DFT results

Formula  Space group  Case  Functional  Volume [Å³/atom]
SNF  P-421c, #114  at 4 GPa  HSE06+D3(BJ)  12